Crystal, Space group, Theory, Result, experimental value
Li2Si4O9, Ccc2, r2SCAN+rVV10, calculated density 2.47 g/cc; energy relative to competing phases 10 meV/atom; E_coh 6.12 eV atom⁻¹, -
Bi2Pd15Ca3, P-6m2, r2SCAN meta-GGA, calculated density 10.38 g/cc; energy relative to competing phases 19 meV/atom; E_coh 4.05 eV atom⁻¹; total density of states (TDOS) at EF 0.41 per eV per atom, -
TcW8Lu15O48, P1, r2SCAN meta-GGA, calculated density 9.64 g/cc; energy relative to competing phases 18 meV/atom; E_coh 6.94 eV atom⁻¹, -
PbPt3Ge2, Cmcm, r2SCAN meta-GGA, calculated density 13.76 g/cc; energy relative to competing phases 11 meV/atom; E_coh 4.99 eV atom⁻¹; total density of states (TDOS) at EF 0.36 per eV per atom, -
Sc2CaO4, Pnma, r2SCAN meta-GGA, calculated density 3.93 g/cc; energy relative to competing phases -16 meV/atom; E_coh 6.75 eV atom⁻¹, density 3.89 g/cm³
Zn3TeI4, I-4m2, r2SCAN+rVV10, calculated density 5.05 g/cc; energy relative to competing phases 7 meV/atom; E_coh 2.30 eV atom⁻¹, -
Cu2Hf4KSi4P2Se2F, I4/mmm, r2SCAN+rVV10, calculated density 7.22 g/cc; energy relative to competing phases 82 meV/atom; E_coh 5.42 eV atom⁻¹; total density of states (TDOS) at EF 0.15 per eV per atom, -
Ga4In2O9, P-3c1, r2SCAN meta-GGA, calculated density 6.77 g/cc; energy relative to competing phases 49 meV/atom; E_coh 4.71 eV atom⁻¹, -
Zn3Rh4V, Im-3m, r2SCAN meta-GGA, calculated density 10.26 g/cc; E_coh 4.34 eV atom⁻¹; total density of states (TDOS) at EF 0.38 per eV per atom, -
La3SiTe2, I4/mmm, r2SCAN+rVV10, calculated density 5.91 g/cc; energy relative to competing phases 52 meV/atom; E_coh 5.28 eV atom⁻¹; total density of states (TDOS) at EF 0.48 per eV per atom, -
InRh6Ru9MgLa3As48, R-3, r2SCAN meta-GGA, calculated density 7.47 g/cc; energy relative to competing phases 38 meV/atom; E_coh 4.11 eV atom⁻¹; total density of states (TDOS) at EF 0.02 per eV per atom, -
ScCoSb, F-43m, r2SCAN meta-GGA, calculated density 6.60 g/cc; E_coh 4.38 eV atom⁻¹; total density of states (TDOS) at EF 1.054 per eV per atom, -